{"compound": "amorphous 2:3:1 indium-gallium-zinc oxide", "system": "In atom (bonded to 6 O; 3.54 Å from the defect) at interstitial H (charge -1; as H on metal; nearest metals Ga at 1.7 Å, Zn at 1.8 Å, Ga at 2.7 Å, Ga at 3.1 Å and In at 3.2 Å)", "method": "r²SCAN", "remark": "not checked against measurements; a learned potential made the glass; usually not the lowest form at this charge; without the cell's charged background, about 0.2 eV higher per unit of positive charge; with the core hole its sign may differ", "initial-state In 1s binding-energy shift (relative to its element's mean in the defect-free film) [eV]": -0.35, "initial-state In 1s binding-energy shift (relative to the same atom without the defect) [eV]": 0.02}